{"compound": "clean β2(2×4)-reconstructed InAs(001)", "system": "reaction AsH3(g) → AsH2* + H* (dissociative adsorption) at the two atoms of one dimer (bare As and bare As), the dimer is a top one, 2.96 nm² cell", "method": "transition-state theory on r2SCAN+rVV10", "remark": "this method missed its lab check on barriers; the saddle may be that of another motion", "common logarithm of the barrier-crossing frequency per free site, in s⁻¹, from the gas at 1 Torr and 400 °C": -1.6, "common logarithm of the barrier-crossing frequency per free site, in s⁻¹, from the gas at 1 Torr and 550 °C": -0.7, "common logarithm of the barrier-crossing frequency per free site, in s⁻¹, from the gas at 1 Torr and 700 °C": 0.0, "log10(k/s⁻¹) from an intermediate at 400 °C": 2.0, "log10(k/s⁻¹) from an intermediate at 550 °C": 3.9, "log10(k/s⁻¹) from an intermediate at 700 °C": 5.3}
{"compound": "(100) slab in vacuum with 6 cation layers cleaved from bulk θ-Al₂O₃ (space group C2/m)", "system": "indexed on a 11.8 × 2.9 × 5.6 Å cell, 2×1 cell, with 2 HCl taken up on each face per 33 Å² cell", "method": "r2SCAN+rVV10", "remark": "not checked against measurements", "mean metal–ligand bond distance ⟨d⟩ in metal layer 1 numbered from the surface and averaged over the two faces [Å]": 1.857, "mean metal–ligand bond distance ⟨d⟩ in metal layer 2 numbered from the surface and averaged over the two faces [Å]": 1.850, "mean metal–ligand bond distance ⟨d⟩ in metal layer 3 numbered from the surface and averaged over the two faces [Å]": 1.850}
{"compound": "single W adatom on θ-TaN(0001), with a full layer of NH in the places of the next N", "system": "unreacted with the surface", "method": "r2SCAN+rVV10", "remark": "this method missed its lab check; rests on an intact structure that is metastable against reacting with the surface; the program warned about an electronic state; the slab's magnetism may be an artefact; an idealized termination", "E_bind vs. free atom (> 0 if bound) [eV]": 4.36}
{"compound": "a-SiO₂ with an OH site density of 4.1 sites/nm²", "system": "reaction O-H* + Si(OH)(OtBu)3 → O-Si(OtBu)3* + H2O (Si(OH)(OtBu)3 = tris(tert-butoxy)(hydroxy)silane), 1.45 nm² cell, gas at 10 Pa", "method": "transition-state theory on optB88-vdW//r2SCAN+rVV10", "remark": "r2SCAN+rVV10 missed its lab check on sticking probabilities; one patch of a glass that a learned potential made; the slab has a lower form; with estimated vibrations", "common logarithm of the forward reaction rate coefficient (per second, from the adsorbed state) at 250 °C": -3.7}